Simulation summary

According to DFT-PBEsol, Sn2AsSe (R-3m) (on the lattice of Sn2AsTe) has a DOS within ~0.2 eV of EF of 0.621 states/eV per atom, a mean Fermi velocity ⟨vF⟩ of 6.282 10⁵ m/s, a polarization-averaged intraband plasma energy of 5.821 eV, a bare in-plane plasma frequency ωp,ab of 5.985 eV, an unscreened plasma frequency along c of 5.477 eV and a direction-averaged ρλ of 11.02 10⁻¹⁶ Ω m². According to LAK, NbTiCN (P-6m2) (on the lattice of NbMoCN) has a DOS within ~0.2 eV of EF of 0.366 states/eV per atom. At the TPSS level, CaAg4P2 (Cmmm) (at 10 GPa) shows a DOS within ~0.2 eV of EF of 0.239 states/eV per atom. At the OFR2 level, Zr₂C (P3̄m1) shows a DOS within ~0.2 eV of EF of 0.663 states/eV per atom and a mean Fermi velocity ⟨vF⟩ of 3.006 10⁵ m/s.